According to r²SCAN+rVV10, YCBr (C2/m) has a spectral extent of optical hyperbolicity of 2.08 eV and an average interband ε₂ between 800 and 2500 nm of 1.6.
According to r²SCAN+rVV10, K2Y2UTe6 (C2/m) has a 5s-projected electron count per Te site in the occupied bands of 1.7, an occupied Te 5s band centre relative to the VBM of -10.18 eV, a 5p-projected electron count per Te site in the occupied bands of 4.7 and an occupied Te 5p band centre relative to the VBM of -1.76 eV.